Simulation summary

CaNi₂Cu₃ (P6/mmm) by r²SCAN → ΔE_f -0.08 eV atom⁻¹
ScInS₃ (Cmc2₁) by r²SCAN → ΔE_f -1.44 eV atom⁻¹
CaSbO₂Cl (Cmcm) by r2SCAN+rVV10 → ΔE_f -2.34 eV atom⁻¹
Ca₂GeSiN₄ (I4̄2m) by r²SCAN → ΔE_f -0.77 eV atom⁻¹
NaZn(SO₄)F (C2/c) by r²SCAN → ΔE_f -1.95 eV atom⁻¹
BaMn₂O₄ (Pbcn) by r²SCAN → ΔE_f -2.44 eV atom⁻¹
BaAu₃Bi₃ (Pmmn) by r²SCAN → ΔE_f -0.37 eV atom⁻¹
Ti₂TaC₂ (C2/c) by r²SCAN → ΔE_f -0.81 eV atom⁻¹
LiGdTe₂ (P3m1) by r²SCAN → ΔE_f -1.50 eV atom⁻¹
Ba3V2O3S4 (P63) by r2SCAN+rVV10 → ΔE_f -2.44 eV atom⁻¹
SnH₄ (C2/c) by optB86b-vdW → ΔE_f 0.26 eV atom⁻¹
Mg₅Ru (C2/m) by r²SCAN → ΔE_f -0.01 eV atom⁻¹
Dy₂ZrS₅ (Pnma) by r2SCAN+rVV10 → ΔE_f -2.23 eV atom⁻¹
SrAl₂S₄ (R3̄m) by r2SCAN+rVV10 → ΔE_f -1.46 eV atom⁻¹
La₂InTe (R3̄m) by r²SCAN → ΔE_f -1.17 eV atom⁻¹
Tb₂GeSi (Amm2) by r²SCAN → ΔE_f -0.94 eV atom⁻¹
Co5Al4Si (P4/mmm) by r²SCAN → ΔE_f -0.52 eV atom⁻¹
Ca₂MgIr₂ (Immm) by r²SCAN → ΔE_f -0.43 eV atom⁻¹
Sr₃Ir (Cmcm) by rev-vdW-DF2 → ΔE_f -0.20 eV atom⁻¹
NbCuGe (P4/nmm) by r²SCAN → ΔE_f -0.35 eV atom⁻¹
Cu₂InAlTe₄ (I4̄) by HSE06+D3 → ΔE_f -0.37 eV atom⁻¹
BaMn₂O₃ (Immm) by r²SCAN → ΔE_f -2.25 eV atom⁻¹
Ba₂FeO₄ (P2₁/c) by r²SCAN → ΔE_f -2.45 eV atom⁻¹
Ag₃SbTe₃ (R3̄) by r2SCAN+rVV10 → ΔE_f -0.06 eV atom⁻¹